Co$_2$AgSi$_4$ (#166); DFT-LDA; electronic DOS in a window of about ±0.2 eV centered on the Fermi energy: 0.379 states/eV per atom
Ba$_2$CoZnSe$_6$ (#225); BLYP (remark: doubtful); electronic DOS in a window of about ±0.2 eV centered on the Fermi energy: 1.172 states/eV per atom